formula & symmetry & method & lattice thermal conductivity in its best direction at 300 K by the Boltzmann equation in r2SCAN [W/(m K)] \\
\hline
β-InSe & P63/mmc, no. 194 & r²SCAN+rVV10 & 12.07 \\